Y$_4$S$_3$O$_4$ (No. 38)
functional: DFT-PBEsol
total (electronic + ionic) dielectric constant: 17.9

MgCdZn$_3$Se$_5$ (No. 44)
functional: DFT-r2SCAN
total (electronic + ionic) dielectric constant: 9.1

YTlSe$_2$ (No. 166)
functional: DFT-PBEsol
total (electronic + ionic) dielectric constant: 22.2

LiZrPtGa (No. 216)
functional: DFT-r2SCAN
total (electronic + ionic) dielectric constant: 24.1